Calculated properties

Compound, Symmetry, Theory, Remark, ΔEf [eV atom⁻¹]
TlGe2Sb, "I-42d, tetragonal", DFT-LDA, -, 0.2
SrZrO2S, "P4mm, tetragonal", DFT (PBEsol), -, -2.9
MgZnO2, "I4_1/amd, tetragonal", DFT-LDA, doubtful: it includes the strain energy of another functional's geometry, -2.3
Sr2H3F, "Pn-3m, cubic", r2SCAN meta-GGA, -, -1.5